First-principles data

wurtzite-structure ZnO containing 16.7 at.% sodium and 16.7 at.% boron relative to total cations, σ = 0, monodomain, single SQS configuration, Zn32Na8B8O48
functional: r²SCAN+rVV10
clamped-ion term e33^(0): -0.49 C m⁻²
internal-relaxation part of the piezoelectric stress coefficient e33: 1.82 C m⁻²
clamped-ion elastic stiffness constant c33: 323 GPa